(101) MoCs2S4 surface (Pnma, #62), top layer 2 S, then Cs, from the bulk band edges / r2SCAN+rVV10 / E_vac − E_CBM: 3.7 eV
(10-1) AlNa3H6 surface (P2_1/c, #14), top layer H, then H, from the bulk band edges / HSE06 / E_vac − E_CBM: 1.4 eV
(011) TiUBaO6 surface (P2_1/c, #14), top layer O, then O and Ba, from the bulk band edges / HSE06 / E_vac − E_CBM: 2.8 eV
Y2Si2O7 (P21/m), (103) surface, ending in SiO2 over Y2O3, from the bulk band edges / r2SCAN / E_vac − E_CBM: 0.7 eV
(110) ZrCa2O4 surface (Pbam, #55), top layer Ca, then O, from the bulk band edges / HSE06 / E_vac − E_CBM: -0.3 eV
(11-20) ReMg3H7 surface (P6_3/mmc, #194), top layer a half-occupied layer of H, then Mg3ReH3, from the bulk band edges / HSE06 / E_vac − E_CBM: 1.9 eV
(10-10) Ca5P3F surface (P6_3/mcm, #193), top layer P, then Ca, from the bulk band edges / r2SCAN / E_vac − E_CBM: 3.0 eV
(11-2) Ir2La5O12 surface (C2/m, #12), top layer O, then IrO4, from the bulk band edges / r2SCAN / E_vac − E_CBM: 3.9 eV